| Compound | Case | Functional | Result |
|---|---|---|---|
| gaseous WO2Me2⁻ | doublet, anion of: dimethyldioxotungsten | ωB97X-D3(BJ) | zero-point energy 2.064 eV |
| gaseous IrCl3(OH) | name: trichloro(hydroxo)iridium | ωB97X-D3(BJ) | zero-point energy 0.487 eV; lowest harmonic wavenumber 48 cm-1; highest harmonic wavenumber 3815 cm-1 |
| gaseous B(OiPr)⁺ | doublet, cation of: isopropoxoboron | ωB97X-D3(BJ) | zero-point energy 2.733 eV |
| gaseous SnMeCl3⁻ | doublet, anion of: trichloro(methyl)tin | ωB97X-D3(BJ) | zero-point energy 1.047 eV; lowest harmonic wavenumber 19 cm-1; highest harmonic wavenumber 3172 cm-1 |
| gaseous TiF4(thf) | name: tetrafluoro(tetrahydrofuran)titanium | ωB97X-D3(BJ) | zero-point energy 3.536 eV |
| gaseous P(NMe2)⁻ | doublet, anion of: (dimethylamido)phosphorus | ωB97X-D3(BJ) | zero-point energy 2.217 eV |
| gaseous Zn(tBu)2 | name: bis(tert-butyl)zinc | ωB97X-D3(BJ) | zero-point energy 6.586 eV |
| gaseous TaF5(NCMe) | name: (acetonitrile)pentafluorotantalum | ωB97X-D3(BJ) | zero-point energy 1.601 eV |
| gaseous CClBrI | name: bromochloroiodomethyl radical | ωB97X-D3(BJ) | zero-point energy 0.163 eV |
| gaseous ZnMe(O2CH) | name: (formato)(methyl)zinc | ωB97X-D3(BJ) | zero-point energy 1.614 eV |
| gaseous AlH2Et | name: ethyldihydridoaluminium | ωB97X-D3(BJ) | zero-point energy 2.113 eV |
| gaseous AlCl3(PMe3) | name: trichloro(trimethylphosphine)aluminium | ωB97X-D3(BJ) | zero-point energy 3.282 eV |
| gaseous WO2(OiPr)2⁻ | doublet, anion of: diisopropoxodioxotungsten | ωB97X-D3(BJ) | zero-point energy 5.501 eV |
| gaseous AlOI⁻ | doublet, anion of: iodooxoaluminium | ωB97X-D3(BJ) | zero-point energy 0.088 eV |
| gaseous Al(iBu)2 | name: diisobutylaluminium | ωB97X-D3(BJ) | zero-point energy 6.624 eV |
| gaseous Co(tmeda)⁻ | triplet, in loosely held pieces, anion of: (tetramethylethylenediamine)cobalt | ωB97X-D3(BJ) | zero-point energy 6.098 eV |